Calculated properties

DFT-r2SCAN gives HfRhSi [Pnma] (r²SCAN geometry, b < a < c setting) a resistivity–mean free path product for transport along a, constant-λ approximation of 21.4 ×10⁻¹⁶ Ω m², a b-axis ρ₀λ figure of merit in the constant-mean-free-path approximation of 15.4 ×10⁻¹⁶ Ω m², a (ρ₀λ)_c, constant mean free path of 14.3 ×10⁻¹⁶ Ω m² and a ratio λ/⟨σ⟩ of mean free path to direction-averaged conductivity (constant λ) of 16.5 ×10⁻¹⁶ Ω m².